RuTi (Pm-3m), Fe migration by the vacancy mechanism, on Ti's site, paired with a vacancy of Ti | r2SCAN meta-GGA | Bader charge on Fe at the saddle point 0.48 e | μ(Fe) at the transition state 3.39 μ_B | V<sub>rel</sub> (saddle point) -3.1 Å3 | d<sub>min</sub>(Fe-Ru) at the TS 2.64 angstrom | d<sub>min</sub>(Fe-Ti) at the TS 3.00 angstrom